First-principles data

r2SCAN gives PdPt$_{3}$(112) (space group #139) a work function of 5.57 eV.